DFT results

EV93 run on CsLiZnTe2 (I-4m2) finished: hole mass (harmonic mean over directions) = 0.534 m_e
PBEsol run on ZnAl2S2TeSe (P1), on the lattice of ZnGa2S2TeSe finished: hole mass (harmonic mean over directions) = 0.892 m_e, median energy of the optical transitions = 5.358 eV
SCAN+rVV10 run on TlSnSbBr6 (P312) finished: hole mass (harmonic mean over directions) = 0.567 m_e
GLLB-SC run on cubic CaCl6Si (Fm-3m) (remark: doubtful) finished: hole mass (harmonic mean over directions) = 2.087 m_e
PBEsol run on monoclinic BaBi4O12Sr (C2/m), +1.6% (001) biaxial strain (remark: doubtful) finished: hole mass (harmonic mean over directions) = 4.009 m_e
MS-PBEl run on C2N2S3 (Pnma) finished: hole mass (harmonic mean over directions) = 2.645 m_e
LDA run on cubic LiNiScSi (F-43m) finished: hole mass (harmonic mean over directions) = 0.441 m_e, shear modulus (Hill average) = 87.97 GPa, Young's modulus (Hill average) = 215.2 GPa, elastic constant C11 = 222.5 GPa, elastic constant C12 = 83.28 GPa
GFN1-xTB (tight binding) run on GeSi5 (C222) (remark: doubtful: the gap is so narrow that the bands may be inverted) finished: hole mass (harmonic mean over directions) = 0.290 m_e
rev-vdW-DF2 run on monoclinic ordered Mg0.5Hg0.5S (P2_1/m) finished: hole mass (harmonic mean over directions) = 0.402 m_e
r²SCAN run on tetragonal Rb2SnTe4Zn (I-42m), [001] axis strained uniaxially by -1% finished: hole mass (harmonic mean over directions) = 0.703 m_e, energy relative to the unstrained cell = 0.584 meV/atom, uniaxial stress, positive in tension = -0.496 GPa
rev-vdW-DF2 run on MgTiO3 (P4mm) (remark: doubtful) finished: hole mass (harmonic mean over directions) = 1.421 m_e
r²SCAN run on Mg2HfZrN4 (P2/m), +1% biaxial strain in the (001) plane finished: hole mass (harmonic mean over directions) = 0.488 m_e, energy relative to the unstrained cell = 3.257 meV/atom, mean in-plane stress, positive in tension = 4.518 GPa